Calculated properties

According to LDA, the polar Pca2₁ phase of Hf₀.₅Zr₀.₅O₂ with 6.25 cat.% Lu and 6.25 cat.% Ta (zero pressure, one Hf₁₄Zr₁₄Lu₂Ta₂O₆₄ SQS) (remark: not checked against measurements) has a Hill bulk modulus of 229 GPa and a Hill shear modulus of 113 GPa.
According to r²SCAN+rVV10, Ge:Hf₀.₅Zr₀.₅O₂, monoclinic P21/c, with Ge on 6.25% of cation sites and uncompensated V_O on 1.56% of O sites (zero pressure, one Hf₁₅Zr₁₅Ge₂O₆₃ SQS) (remark: not checked against measurements) has a Hill bulk modulus of 179 GPa and a Hill shear modulus of 90 GPa.
According to PBEsol, polar orthorhombic ZrO₂ (space group 29) with cation-site Mg at 9.38% and compensating O vacancies on 4.69% of the O sublattice (zero pressure, one Zr₂₉Mg₃O₆₁ SQS) (remark: not checked against measurements; a more distorted form of the stress-free polar phase is lower) has a Hill bulk modulus of 179 GPa and a Hill shear modulus of 80 GPa.
According to HSE06, polar orthorhombic (Pca21) Hf0.5Zr0.5O2 with Y on 6.25% of the cation sites, Sc on 6.25% of the cation sites and compensating vacancies on 3.12% of the O sites (stress-free, one quasi-random Hf14Zr14Y2Sc2O62 cell) (remark: not checked against measurements; the polar phase is strongly distorted) has a Hill bulk modulus of 176 GPa and a Hill shear modulus of 79 GPa.
According to LDA, polar orthorhombic (Pca21) Hf0.5Zr0.5O2 with Sc on 12.5% of the cation sites and Nb on 12.5% of the cation sites (stress-free, one quasi-random Hf12Zr12Sc4Nb4O64 cell) (remark: not checked against measurements) has a Hill bulk modulus of 220 GPa and a Hill shear modulus of 111 GPa.
According to r²SCAN+rVV10, charge-compensated Dy-doped tetragonal Hf₀.₅Zr₀.₅O₂ (P42/nmc) with Dy on 18.8% of cation sites and vacancies on 4.69% of O sites (zero pressure, one Hf₁₃Zr₁₃Dy₆O₆₁ SQS) (remark: not checked against measurements; the tetragonal cell is distorted, and is tetragonal only on average; nearer to cubic than to tetragonal) has a Hill bulk modulus of 207 GPa and a Hill shear modulus of 88 GPa.
At the r²SCAN+rVV10 level, P21/c-phase ZrO₂ with 6.25% of the cation sites taken by Y and 3.12% of the anion sites taken by F (zero pressure, one Zr₃₀Y₂O₆₂F₂ SQS) (remark: not checked against measurements) shows a Hill bulk modulus of 172 GPa and a Hill shear modulus of 88 GPa.
According to r²SCAN+rVV10, HfO₂:Te (12.5 cat%) in the monoclinic P21/c phase (zero pressure, one Hf₂₈Te₄O₆₄ SQS) (remark: not checked against measurements) has a Hill bulk modulus of 206 GPa and a Hill shear modulus of 92 GPa.
At the r²SCAN+rVV10 level, monoclinic (P21/c) ZrO2 with Bi on 6.25% of the cation sites and compensating vacancies on 1.56% of the O sites (stress-free, one quasi-random Zr30Bi2O63 cell) (remark: not checked against measurements) shows a Hill bulk modulus of 152 GPa and a Hill shear modulus of 88 GPa.
At the r²SCAN+rVV10 level, polar orthorhombic (Pca21) HfO2 with Mg on 6.25% of the cation sites and Ta on 12.5% of the cation sites (stress-free, one quasi-random Hf26Ta4Mg2O64 cell) (remark: not checked against measurements) shows a Hill bulk modulus of 211 GPa and a Hill shear modulus of 114 GPa.
According to r²SCAN+rVV10, charge-compensated Sm-doped tetragonal Hf₀.₅Zr₀.₅O₂ (P42/nmc) with Sm on 12.5% of cation sites and vacancies on 3.12% of O sites (zero pressure, one Hf₁₄Zr₁₄Sm₄O₆₂ SQS) (remark: not checked against measurements; the tetragonal cell is distorted, and is tetragonal only on average; nearer to cubic than to tetragonal) has a Hill bulk modulus of 212 GPa and a Hill shear modulus of 80 GPa.
At the r²SCAN+rVV10 level, polar orthorhombic (Pca21) ZrO2 with Gd on 6.25% of the cation sites, Sc on 6.25% of the cation sites and compensating vacancies on 3.12% of the O sites (stress-free, one quasi-random Zr28Gd2Sc2O62 cell) (remark: not checked against measurements; a more distorted form of the stress-free polar phase is lower) shows a Hill bulk modulus of 206 GPa and a Hill shear modulus of 91 GPa.
At the HSE06 level, the polar Pca2₁ phase of HfO₂ with 3.12 cat.% Gd and 3.12 cat.% Ta (zero pressure, one Hf₃₀GdTaO₆₄ SQS) (remark: not checked against measurements) shows a Hill bulk modulus of 215 GPa and a Hill shear modulus of 116 GPa.
According to r²SCAN+rVV10, Hf₀.₂₅Zr₀.₇₅O₂ (Pca2₁) doped with Ge at 3.12% of the cation sublattice (zero pressure, one Zr₂₄Hf₇GeO₆₄ SQS) (remark: not checked against measurements) has a Hill bulk modulus of 207 GPa and a Hill shear modulus of 106 GPa.
According to HSE06, polar orthorhombic Hf₀.₅Zr₀.₅O₂ (space group 29) with cation-site Mn at 6.25% and compensating O vacancies on 3.12% of the O sublattice (zero pressure, one Hf₁₅Zr₁₅Mn₂O₆₂ SQS) (remark: not checked against measurements) has a Hill bulk modulus of 201 GPa and a Hill shear modulus of 99 GPa.
According to PBEsol, the polar Pca2₁ phase of Hf₀.₅Zr₀.₅O₂ with 6.25 cat.% Ga and 6.25 cat.% Ta (zero pressure, one Hf₁₄Zr₁₄Ga₂Ta₂O₆₄ SQS) (remark: not checked against measurements) has a Hill bulk modulus of 198 GPa and a Hill shear modulus of 100 GPa.